Q: What does PBE give for AlBN2 (space group P3m1, trigonal)?
A: The lowest Γ-point phonon frequency excluding acoustic modes (imaginary reported as negative) is 304.3 cm^-1, the average high-frequency dielectric constant is 4.912, the directionally averaged long-wavelength refractive index is 2.216 and the Δn (ne − no) is -0.007.

Task: estimate the PBE result for K4ZnBiAs (space group R3m, rhombohedral) (+1% biaxial strain in (10-10), no Poisson relaxation).
Answer: lowest Γ-point phonon frequency excluding acoustic modes (imaginary reported as negative) 25.68 cm^-1

Task: estimate the MACE-MPA-0 (machine-learned potential) result for SrTaRu2Si2 (space group P4mm, tetragonal).
Answer: lowest Γ-point phonon frequency excluding acoustic modes (imaginary reported as negative) 72.13 cm^-1

Q: What does SevenNet-l3i5 (machine-learned potential) give for tetragonal cesium superoxide (space group I4/mmm, tetragonal) (-2% biaxial strain parallel to (001))?
A: The lowest Γ-point phonon frequency excluding acoustic modes (imaginary reported as negative) is 100.2 cm^-1.

Q: What does MACE-MPA-0 (machine-learned potential) give for CsTe2O6 (space group Fd-3m)?
A: The lowest Γ-point phonon frequency excluding acoustic modes (imaginary reported as negative) is 59.00 cm^-1.

Task: estimate the PET-OMat-S+D3(BJ) (machine-learned potential) result for ordered Sc0.5In0.5N (space group P4/mmm, tetragonal) (+0.75% [001] uniaxial strain).
Answer: lowest Γ-point phonon frequency excluding acoustic modes (imaginary reported as negative) 156.9 cm^-1

Q: What does MACE-MPA-0 (machine-learned potential) give for Pb2SnZrO6 (space group P4/mmm, tetragonal)?
A: The lowest Γ-point phonon frequency excluding acoustic modes (imaginary reported as negative) is -124.2 cm^-1.

Task: estimate the GFN1-xTB (tight binding) result for Ge3C (space group P6_3mc, hexagonal).
Answer: lowest Γ-point phonon frequency excluding acoustic modes (imaginary reported as negative) 44.83 cm^-1